Calculated properties

Task: estimate the transition-state theory on RPBE with r2SCAN+rVV10's prefactor result for a single Ru adatom on Mo(110) with 0.25 ML Si substituted into the top layer (remark: not checked against measurements; the added element's arrangement is assumed).
Answer: rate per path of hopping in the easiest direction (25 °C) 0.0054 s⁻¹, rate per path of hopping in the easiest direction (100 °C) 5.0 s⁻¹, rate per path of hopping in the easiest direction (250 °C) 12000 s⁻¹ and rate per path of hopping in the easiest direction (400 °C) 900000 s⁻¹

Q: What does HSE06 hybrid DFT give for substitutional P at one S site next to a vacant S site in the same S plane of freestanding single-layer 2H-WS₂ (remark: such sites, shapes and spins missed their lab check)?
A: The net spin moment (charge -1) is 0.0 μB, the distance from the P atom to its nearest neighbour, W (charge -1) is 2.42 Å and the Bader charge of the P atom (charge -1) is -0.57 e.

Q: What does DD-PBE0 give for O_i in a-Ga-Zn-O (Ga:Zn = 1:2) (site whose q = 0 optimized structure is a peroxide, cation distances 1.89 Å (Ga) and 2.03 Å (Zn) for one O, 2.05, 2.23 and 2.24 Å (all Zn) for the other, n-type limit with EF at the CBM, ½O₂ reservoir) (remark: a learned potential made the glass; not checked against measurements, and a related check on crystals missed; one site in one model)?
A: The formation energy (charge 0) is 0.65 eV and the formation energy (charge -2) is -3.13 eV.

Task: estimate the optB88-vdW//rev-vdW-DF2 result for the (110) surface plane of copper dialuminide (CuAl₂) [I4/mcm] (outer planes as cut: Al2/Al/Cu2/Al at depths of 0.0/1.4/2.1/2.9 Å, axes: 6.0 × 6.0 × 4.9 Å) (remark: not checked against measurements).
Answer: work function 4.48 eV